First-principles data

Q: What does r2SCAN+rVV10 give for monoclinic K2Se6UZr2 (space group C2/m, No. 12)?
A: The total magnetic moment per atom is 0.00 μB/atom.

Task: estimate the r2SCAN+rVV10 result for HgIn2NpCl6 (space group R3).
Answer: total magnetic moment per atom 0.30 μB/atom

Task: estimate the r2SCAN+U result for monoclinic CsF6K2W (space group P2_1/c, No. 14).
Answer: total magnetic moment per atom 0.30 μB/atom

Task: estimate the r2SCAN result for Y3Zn2Ga (space group P4/mmm).
Answer: total magnetic moment per atom 0.00 μB/atom

Task: estimate the r2SCAN result for orthorhombic Co3FeMn4 (space group Immm, No. 71).
Answer: total magnetic moment per atom 0.00 μB/atom

Q: What does r2SCAN+U give for rhombohedral Fe3Ni2O24P6Te (space group R3, No. 146)?
A: The total magnetic moment per atom is 0.00 μB/atom.

Task: estimate the r2SCAN result for tetragonal CoGaPt2 (space group P4/mmm, No. 123).
Answer: total magnetic moment per atom 0.00 μB/atom

Q: What does r2SCAN+rVV10 give for orthorhombic EuPS4Tl (space group Pnma, No. 62)?
A: The total magnetic moment per atom is 0.00 μB/atom.

Q: What does r2SCAN+U+rVV10 give for trigonal HgI6MnSb (space group P312, No. 149)?
A: The total magnetic moment per atom is 0.47 μB/atom.

Task: estimate the r2SCAN+U result for triclinic Co2CrO24P6V3 (space group P1, No. 1).
Answer: total magnetic moment per atom 0.36 μB/atom

Task: estimate the r2SCAN result for trigonal La6MnS14Sn2 (space group P3, No. 143).
Answer: total magnetic moment per atom 0.22 μB/atom

Task: estimate the r2SCAN+U result for triclinic Al3FeNa4O8 (space group P1, No. 1).
Answer: total magnetic moment per atom 0.31 μB/atom